Within PBE0-D3(BJ), the gas-phase reaction MoCpMe(CO)3 + H2 → MoHMe(CO)3 + CpH (remark: not checked against measurements; the saddle lies below the separated products; oxidative addition wasn't searched) is found to have a ΔH‡ (298 K), one step, relative to separated reactants of 231.4 kJ mol⁻¹ and an Eyring activation entropy of one step at 298 K and 1 bar, with separated reactants as reference of -100 J/(mol K). Within DD-PBE0 on HSE06 geometries, the H$_{i}$–N$_{O}$ pair in m-ZrO$_{2}$ (charge -1, spin 1/2, on the O site with 3 Zr at a mean 2.09 Å, about C1 symmetry, nucleus: Zr with 7 O at 2.03 to 2.30 Å, 3.97 Å from the atom with the most spin) (remark: not checked against measurements; this charge is never the stable one) is found to have a quadrupole interaction constant eQV_zz/h for zirconium-91 of -28.5 MHz. Within r²SCAN + SOC, ZrGa in I41/amd (r2SCAN structure) is found to have a ρ₀λ product along a (constant mean free path approximation) of 15.5 ×10⁻¹⁶ Ω m², a c-axis ρ₀λ figure of merit in the constant-mean-free-path approximation of 43.5 ×10⁻¹⁶ Ω m² and a product of bulk resistivity and electron mean free path ρ$_{0λ}$ (constant λ, conductivity averaged over directions) of 19.7 ×10⁻¹⁶ Ω m². Within ωB97X-D3(BJ), gaseous Ga(NEtMe)2⁻ (singlet, anion of: bis(ethylmethylamido)gallium) is found to have a vibrational zero-point energy of 5.945 eV. Within HSE06 ΔSCF on r²SCAN+rVV10 geometries, a C atom (bonded to 3 H and Al; 0.3 Å below the adsorbate-free surface's top heavy atom) of intact adsorbed AlMe2(OiPr) on amorphous HfO2 with 6.7 OH per nm² (coverage 0.84 per nm²) (remark: not checked against measurements; one small patch, and a learned potential made the glass) is found to have a ΔBE(C 1s) vs. C bonded to 3 H and Al in AlMe2(OiPr)(g) of -2.35 eV. Within r²SCAN-D4//ωB97X-D3(BJ), gaseous Nb(OEt) (name: ethoxoniobium) (remark: the triplet is spin-contaminated, so the true gap may differ much) is found to have a spin-state splitting E$_{triplet}$ − E$_{quintet}$ (no ZPE) of 0.64 eV. Within PBEsol on r²SCAN+rVV10 geometries, Be-substituted rocksalt MgO (4 Be_Mg per 16-f.u. cell) (one quasi-random cell, (111) film clamped to the lattice of NbN, space group P1, pseudocubic axes a ≤ b ≤ c) (remark: this method missed its lab check; the rock-salt cell is probably only metastable; the rock-salt cell is far from its ideal form; for one orientation of the dopants) is found to have a clamped-ion permittivity ε$_{∞}$,a of 3.00, an ε$_{∞}$ (E ∥ b) of 3.03 and an ε$_{∞}$ along c of 3.12. Au6 Sr2 Zn3 in R$\bar{3}$c (r2SCAN structure) was studied in PBEsol + Boltzmann transport with a constant mean free path (remark: the same calculation in r2SCAN missed its lab check; the mean Hall coefficient's sign depends on the scattering that is assumed), where its apparent carrier concentration from the magnitude of the mean Hall coefficient at 295 K equals 7.69 ×10²² cm⁻³ and its μ$_{H}$/λ at 295 K (mean free path λ in nm) equals 0.465 cm²/Vs. multilayer MoS$_{2}$ (layers: 5, stacking: AbA CaC AcA CbC BcB) (sites lettered from the bottom, anions in capitals) was studied in r²SCAN+rVV10 (remark: not checked against measurements), where its areal binding energy per interlayer interface equals 22.24 meV/Å^2, its electrostatic potential step Δφ across the slab (vacuum above minus below) equals -1.0 mV and its out-of-plane polarization P_2D (positive upward) equals -0.009 pC/m. A Cu$_{Mg}$ center in Mg1 O1 in Fm$\bar{3}$m (in its lowest form at each charge) was studied in DD-r²SCAN (remark: not checked against measurements), where its relaxation volume in charge state -1 with the Fermi level at the valence band maximum equals 4.6 Å^3, its ΔV$_{rel}$ (q = -1, E$_{F}$ = E$_{C}$) equals -5.8 Å^3, its change in formation energy per unit tensile biaxial strain in the (001) plane for charge state -1 with the Fermi level at the valence band maximum equals -73 meV/% and its rate of change of formation energy with axial tensile strain, stress applied along [110] only, charge -1, electron chemical potential at the valence band maximum equals -34 meV/%. The reaction O-H* + RuO4 → O-RuO3(OH)* at a full inhibitor layer of HCOOH (bound by HCOOH + OH* → CHO2* + H2O; 4.1 per nm²), less one molecule per cell, on a-SiO$_{2}$ with an OH site density of 4.1 sites/nm² (1.45 nm² cell, gas at 10 Pa) was studied in transition-state theory on optB88-vdW//r²SCAN+rVV10 (remark: not checked against measurements; one patch of a glass that a learned potential made; the slab has a lower form; with estimated vibrations), where its log10[k(250 °C)/s⁻¹] for the adsorbed precursor state reacting equals -4.3. La-substituted m-phase ZrO$_{2}$ (P21/c) with a La cation fraction of 12.5% and a compensating O-vacancy fraction of 3.12% (clamped to the polar phase's (001) plane at 0% biaxial strain, in its own lowest orientation, one quasi-random Zr28La4O62 cell) was studied in r²SCAN+rVV10, where its crystallographic density equals 5.897 g cm⁻³ and its effective polar phonon frequency ω$_{eff}$ equals 325 cm^-1. Within RPBE ΔSCF on r²SCAN+rVV10 geometries, an O atom (in OH; bonded to H, and to 3 Ru of the surface) of reacted atomic O (turned into OH (with H from the slab, on Ru)) on H_fcc/Ru(0001) at θ_H = 1 (coverage 0.99 per nm²) (remark: not checked against measurements; other products may be lower) is found to have an O 1s BE shift from O with 2 bonded H neighbors in H$_{2}$O vapor (WF of the adsorbate-free surface added) of -3.65 eV. Within harmonic transition-state theory on optB88-vdW//rev-vdW-DF2, the dissociation step *Rh(CH$_{2}$CHCH$_{2}$)(CO)$_{2}$ → *Rh(CH$_{2}$CHCH$_{2}$)(CO) + *CO on the (110) facet of RhAl terminated by both Al and Rh (remark: the same calculation in rev-vdW-DF2 missed its lab check on barriers) is found to have a log10 of the forward rate constant in s⁻¹ at 200 °C of 10.2, a log10 of the forward rate constant in s⁻¹ at 300 °C of 10.7, a log10 of the forward rate constant in s⁻¹ at 400 °C of 11.1, a base-10 logarithm of the per-site reverse rate constant in s⁻¹ at 300 °C and unit coverages of 6.2 and a log10 of the fraction of gas-phase collisions with the surface that lead to reaction at 300 °C of 0.0. the loss of H⁺ from the neutral complex [Ni(C$_{3}$H$_{2}$O$_{4}$)(H$_{2}$O)$_{4}$] to give [Ni(C$_{3}$H$_{2}$O$_{4}$)(OH)(H$_{2}$O)$_{3}$]⁻ in water (ligand, in any protonation state: malonate) was studied in ωB97M-V/SMD//B3LYP-D4 with no outer waters and a literature proton hydration energy (remark: this method missed its lab check; the method's mean absolute error on like measurements is 4.1 log units), where its ionisation constant pKa at 25 °C equals 13.0 and its standard free energy of reaction (ΔG°_r, 25 °C) equals 73.9 kJ mol⁻¹. the aqueous cleavage of the Ga-O bond of Ga(OH)2(H2O)-OSn(OH)3 (a cluster model of an oxide of In, Ga, Zn or Sn, such as IGZO or ITO) by HCl (3 further explicit waters, etchant at 1 mol/L, its parts already together, a path on which the metal first binds the new group) was studied in ωB97M-V/SMD//B3LYP-D4 (remark: this method missed its lab check; includes the metal's uptake of water; the metal may hold too few waters; forms with a further bridge, which can be much lower, were left out), where its Gibbs energy change ΔG for forming the prereaction complex from the separated reactants at 25 °C equals -96.2 kJ mol⁻¹, its Gibbs free energy of the first transition state (Ga-Cl bond formation and H transfer) relative to the separated reactants at 25 °C equals -81.1 kJ mol⁻¹, its Gibbs free energy of the intermediate (bond intact, new non-water ligand on the metal) relative to the separated reactants at 25 °C equals -105.8 kJ mol⁻¹ and its Gibbs energy ΔG of the post-reactive complex relative to the reactants at infinite separation (25 °C) equals -98.9 kJ mol⁻¹. Within binary-encounter-Bethe (BEB) theory on Hartree-Fock orbitals with an ωB97M-V threshold, gaseous SiCl3(NEt2) (name: trichloro(diethylamino)silane) (remark: not checked against measurements) is found to have a total cross section for ionization by electron impact at 70 eV of 23.6 Å², a total cross section for ionization by electron impact at 100 eV of 23.0 Å², a total cross section for ionization by electron impact at 200 eV of 18.1 Å², a total cross section for ionization by electron impact at 500 eV of 10.5 Å² and a total cross section for ionization by electron impact at 1000 eV of 6.37 Å². Within transition-state theory on optB88-vdW//r²SCAN+rVV10, the reaction N-H* + MoCl5 → N-MoCl4* + HCl on AlN(0001), with NH2 on three in four of the top Al atoms and NH3 on the rest (1.00 nm² cell, gas at 10 Pa) (remark: r2SCAN+rVV10 missed its lab check on sticking probabilities; a lower path may exist; a proton moves first, over the path's highest saddle; other bonds change too; the polar slab has an unscreened field) is found to have a log10 of the reverse rate constant in s⁻¹ at 250 °C of -2.8 and a log10 of the reaction probability at 250 °C of -2.9. Within optB88-vdW//r²SCAN+rVV10, the reaction O-H* + Ru(tmm)(CO)3 → O-Ru(CO)3(tmm·H)* (Ru(tmm)(CO)3 = tricarbonyl(trimethylenemethane)ruthenium) on a-InGaZnO$_{4}$ with an OH site density of 6.9 sites/nm² (1.16 nm² cell) (remark: r2SCAN+rVV10 missed its lab check on barriers; a lower path may exist; one patch of a glass that a learned potential made; the saddle may be that of another motion; the slab has a lower form) is found to have an activation energy from the adsorbed state of 1.10 eV and an apparent barrier (transition state vs. separated reactants) of 0.15 eV. the aqueous cleavage of the Sc-N bond of Sc(OH)2(H2O)-NHSc(OH)2(H2O) (a cluster model of ScN) by H2O2 (keeping its O-O bond) (3 further explicit waters, etchant at 1 mol/L, a path on which the metal first binds the new group) was studied in ωB97M-V/C-PCM//B3LYP-D4 (remark: this method missed its lab check; the change with temperature is unreliable; the metal has fewer neighbors than in many solids, so may react far more easily than its film; the metal may hold too few waters; ωB97M-V's barriers on metals are below measured ones; forms with a further bridge, which can be much lower, were left out), where its log₁₀(k$_{TST}$/s⁻¹) per bond (80 °C, [etchant] = 1 M) equals 2.7. An O atom (bonded to 3 Zn; 3.13 Å from the defect) at an O vacancy holding one H (charge -1; as H on metal; the missing O was bonded to 1 In, 1 Ga and 2 Zn; nearest metals Zn at 1.6 Å, In at 1.6 Å, Zn at 2.1 Å, Zn at 2.4 Å and Ga at 2.9 Å) in amorphous In-Ga-Zn-O (In:Ga:Zn = 1:1:4) was studied in r²SCAN (remark: such values missed their lab check; a learned potential made the glass; it may ionize in a larger cell; metals trap two of the electrons, and in HSE06 such forms are almost never as stable as charge +1), where its ¹⁷O quadrupole coupling C_Q (eQV_zz/h) equals 3.25 MHz and its asymmetry parameter η of the electric field gradient tensor equals 0.69. Within HSE06, Cd on Si's site in 4H-SiC in P63mc (on the hexagonal site of Si, net spin 3 μB at charge +1 and 2 μB at charge 0) is found to have a ΔQ in the one-dimensional configuration coordinate diagram (+1/0) of 0.81 amu^½ Å and a ΔR$_{max}$ between charge states +1 and 0 of 0.05 Å. Within HSE06-D3(BJ)//r²SCAN+rVV10, the ligand transfer O* + CCl4 → O-CCl3* + Cl*, which hands Cl to a top Mo atom (originally bonded to 6 O) on bare (010) surface of α-MoO$_{3}$ (1.29 nm² cell) (remark: not checked against measurements; the slab may be too thin) is found to have an E$_{ads}$ of the reactant prior to reaction (more negative = stronger binding) of -0.33 eV and a reaction energy ΔE$_{r}$ from the isolated reactants to the product of 0.27 eV. the gas-phase dissociative electron attachment e⁻ + CH2FCF2 → CH2=CF2 + F⁻ (parent molecule: 1,1,2-trifluoroethyl radical) was studied in ωB97M-V//ωB97X-D3(BJ) (remark: not checked against measurements), where its E$_{th}$ (thermochemical, 0 K) equals -1.38 eV.